compound & symmetry & theory & atomic volume [Å³/atom] \\
\hline
NaTaWN₄ & P4/nmm & r2SCAN meta-GGA & 13.1 \\